First-principles data

## ZnTi$_4$Si$_2$B$_4$ (space group Cmmm)
r2SCAN with the coupling to phonons results
electronic heat capacity coefficient γ$_{el}$ (r2SCAN functional): 13.41 mJ/(mol K²)

## In$_4$NaSe$_5$ (space group I4/m)
r2SCAN with the coupling to phonons results
electronic heat capacity coefficient γ$_{el}$ (r2SCAN functional): 14.47 mJ/(mol K²)

## Ti4MoAl (space group Cmmm)
r2SCAN with the coupling to phonons results
electronic heat capacity coefficient γ$_{el}$ (r2SCAN functional): 17.28 mJ/(mol K²)

## TcMoSc$_5$C$_7$ (space group Amm2)
r2SCAN with the coupling to phonons results
electronic heat capacity coefficient γ$_{el}$ (r2SCAN functional): 10.77 mJ/(mol K²)

## MoN (molybdenum mononitride) (space group P$\bar{6}$m2)
r2SCAN with the coupling to phonons results
electronic heat capacity coefficient γ$_{el}$ (r2SCAN functional): 2.85 mJ/(mol K²)

## Pt$_2$NiTa (space group I4/mmm)
r2SCAN with the coupling to phonons results
electronic heat capacity coefficient γ$_{el}$ (r2SCAN functional): 4.40 mJ/(mol K²)

## Be$_4$Ni$_5$Si$_4$ (space group P$\bar{4}$3m)
r2SCAN with the coupling to phonons results
electronic heat capacity coefficient γ$_{el}$ (r2SCAN functional): 21.85 mJ/(mol K²)

## full-Heusler SnNi$_2$Lu
r2SCAN with the coupling to phonons results
electronic heat capacity coefficient γ$_{el}$ (r2SCAN functional): 8.88 mJ/(mol K²)

## Nb2ReRu (space group Fm-3m)
r2SCAN with the coupling to phonons results
electronic heat capacity coefficient γ$_{el}$ (r2SCAN functional): 15.21 mJ/(mol K²)

## Hf$_3$ScN$_4$ (space group R$\bar{3}$m)
r2SCAN with the coupling to phonons results
electronic heat capacity coefficient γ$_{el}$ (r2SCAN functional): 8.35 mJ/(mol K²)

## ScNi2Si (space group P63/mmc)
r2SCAN with the coupling to phonons results
electronic heat capacity coefficient γ$_{el}$ (r2SCAN functional): 6.37 mJ/(mol K²)

## Ta$_3$B$_2$S$_3$ (space group P3m1)
r2SCAN with the coupling to phonons results
electronic heat capacity coefficient γ$_{el}$ (r2SCAN functional): 5.10 mJ/(mol K²)

## CaC (calcium monocarbide) (space group C2/c)
r2SCAN with the coupling to phonons results
electronic heat capacity coefficient γ$_{el}$ (r2SCAN functional): 1.16 mJ/(mol K²)

## Nb$_6$C$_5$H (space group C2/m)
r2SCAN with the coupling to phonons results
electronic heat capacity coefficient γ$_{el}$ (r2SCAN functional): 17.02 mJ/(mol K²)

## Sc$_3$SeS$_2$ (space group Fddd)
r2SCAN with the coupling to phonons results
electronic heat capacity coefficient γ$_{el}$ (r2SCAN functional): 12.21 mJ/(mol K²)

## Zr8ON7 (space group Fm-3m)
r2SCAN with the coupling to phonons results
electronic heat capacity coefficient γ$_{el}$ (r2SCAN functional): 22.13 mJ/(mol K²)

## ReV$_5$Si$_2$ (space group P$\bar{4}$m2)
r2SCAN with the coupling to phonons results
electronic heat capacity coefficient γ$_{el}$ (r2SCAN functional): 8.24 mJ/(mol K²)

## Nb$_2$Ge (space group Fddd)
r2SCAN with the coupling to phonons results
electronic heat capacity coefficient γ$_{el}$ (r2SCAN functional): 8.94 mJ/(mol K²)

## Dy5AsSe5 (space group C2/m)
r2SCAN with the coupling to phonons results
electronic heat capacity coefficient γ$_{el}$ (r2SCAN functional): 8.77 mJ/(mol K²)

## Al$_3$Ca$_3$SrSi$_5$ (space group P3m1)
r2SCAN with the coupling to phonons results
electronic heat capacity coefficient γ$_{el}$ (r2SCAN functional): 17.59 mJ/(mol K²)

## NbTi$_4$CN$_4$ (space group I4/mmm)
r2SCAN with the coupling to phonons results
electronic heat capacity coefficient γ$_{el}$ (r2SCAN functional): 18.04 mJ/(mol K²)

## NbZrN (space group P4/nmm)
r2SCAN with the coupling to phonons results
electronic heat capacity coefficient γ$_{el}$ (r2SCAN functional): 4.70 mJ/(mol K²)

## NbHf$_6$N$_8$ (space group Fm$\bar{3}$m)
r2SCAN with the coupling to phonons results
electronic heat capacity coefficient γ$_{el}$ (r2SCAN functional): 20.65 mJ/(mol K²)

## Cs$_2$Fr$_2$Se (space group R$\bar{3}$m)
r2SCAN with the coupling to phonons results
electronic heat capacity coefficient γ$_{el}$ (r2SCAN functional): 8.71 mJ/(mol K²)